DFT results

F2 H1 Na1 in R$\bar{3}$m, #166 was studied in r2SCAN+rVV10, where its pressure derivative of the average refractive index (dn/dP) equals 4.70 10⁻³ per GPa, its highest AO figure of merit for longitudinal acoustic waves equals 0.68 10⁻¹⁵ s³/kg and its Brillouin figure (n⁷p²/ρv)_max equals 33.7 10⁻⁹ m² s/kg.

Within r2SCAN+rVV10, Bi2 I1 Lu1 O4 in P4/mmm, #123 is found to have a pressure derivative of the average refractive index (dn/dP) of 9.29 10⁻³ per GPa, a largest stress-optical coefficient of 16.76 per TPa, a highest AO figure of merit for longitudinal acoustic waves of 21.14 10⁻¹⁵ s³/kg and a Brillouin figure (n⁷p²/ρv)_max of 534 10⁻⁹ m² s/kg.

Within r2SCAN+rVV10, K1 P2 S6 Sb1 in P2$_1$, #4 is found to have a pressure derivative of the average refractive index (dn/dP) of 84.51 10⁻³ per GPa, a largest stress-optical coefficient of 62.55 per TPa, a highest AO figure of merit for longitudinal acoustic waves of 275.18 10⁻¹⁵ s³/kg and a Brillouin figure (n⁷p²/ρv)_max of 2912 10⁻⁹ m² s/kg.

RbHTe in P63mc was studied in DFT (r2SCAN), where its pressure derivative of the average refractive index (dn/dP) equals 57.87 10⁻³ per GPa, its largest stress-optical coefficient equals 22.94 per TPa and its highest AO figure of merit for longitudinal acoustic waves equals 61.9 10⁻¹⁵ s³/kg.

Within DFT (r2SCAN), Li1 O3 Sb1 in Pnma, #62 is found to have a pressure derivative of the average refractive index (dn/dP) of -3.29 10⁻³ per GPa, a largest stress-optical coefficient of 4.64 per TPa, a highest AO figure of merit for longitudinal acoustic waves of 1.51 10⁻¹⁵ s³/kg and a Brillouin figure (n⁷p²/ρv)_max of 30.5 10⁻⁹ m² s/kg.

O2 Te1 in P2$_1$2$_1$2$_1$, #19 was studied in r2SCAN+rVV10, where its pressure derivative of the average refractive index (dn/dP) equals 20.86 10⁻³ per GPa, its highest AO figure of merit for longitudinal acoustic waves equals 56.5 10⁻¹⁵ s³/kg and its Brillouin figure (n⁷p²/ρv)_max equals 1063.2 10⁻⁹ m² s/kg.

Within r2SCAN+rVV10, Au3 Rb1 S2 in P$\bar{3}$m1, #164 is found to have a pressure derivative of the average refractive index (dn/dP) of 99.51 10⁻³ per GPa, a largest stress-optical coefficient of 125.2 per TPa, a highest AO figure of merit for longitudinal acoustic waves of 658.11 10⁻¹⁵ s³/kg and a Brillouin figure (n⁷p²/ρv)_max of 3106 10⁻⁹ m² s/kg.

B1 Ca4 H2 N3 in R$\bar{3}$m, #166 was studied in DFT (r2SCAN), where its pressure derivative of the average refractive index (dn/dP) equals 7.75 10⁻³ per GPa, its largest stress-optical coefficient equals 9 per TPa, its highest AO figure of merit for longitudinal acoustic waves equals 3.53 10⁻¹⁵ s³/kg and its Brillouin figure (n⁷p²/ρv)_max equals 272.6 10⁻⁹ m² s/kg.

Ba2 Br1 N1 in P$\bar{3}$m1, #164 was studied in r2SCAN+rVV10, where its pressure derivative of the average refractive index (dn/dP) equals 14.95 10⁻³ per GPa, its largest stress-optical coefficient equals 88.1 per TPa, its highest AO figure of merit for longitudinal acoustic waves equals 30.54 10⁻¹⁵ s³/kg and its Brillouin figure (n⁷p²/ρv)_max equals 508 10⁻⁹ m² s/kg.

Within r2SCAN+rVV10, Br3 Pb1 Rb1 in R$\bar{3}$, #148 is found to have a pressure derivative of the average refractive index (dn/dP) of 52.92 10⁻³ per GPa, a highest AO figure of merit for longitudinal acoustic waves of 117.1 10⁻¹⁵ s³/kg and a Brillouin figure (n⁷p²/ρv)_max of 822.8 10⁻⁹ m² s/kg.

elpasolite Cs$_2$LiLaCl$_6$ was studied in r2SCAN+rVV10, where its pressure derivative of the average refractive index (dn/dP) equals 22.37 10⁻³ per GPa, its largest stress-optical coefficient equals 2.16 per TPa, its highest AO figure of merit for longitudinal acoustic waves equals 9.43 10⁻¹⁵ s³/kg and its Brillouin figure (n⁷p²/ρv)_max equals 188 10⁻⁹ m² s/kg.

Ac1 I1 O4 Sb2 in Amm2, #38 was studied in r2SCAN+rVV10, where its pressure derivative of the average refractive index (dn/dP) equals 58.17 10⁻³ per GPa, its largest stress-optical coefficient equals 57.37 per TPa, its highest AO figure of merit for longitudinal acoustic waves equals 182.4 10⁻¹⁵ s³/kg and its Brillouin figure (n⁷p²/ρv)_max equals 2746 10⁻⁹ m² s/kg.